DFT results

According to r²SCAN, monoclinic TaSi₃Ge₄ (Pm) (remark: without LO-TO splitting) has a top zone-centre optical mode of 442 cm^-1.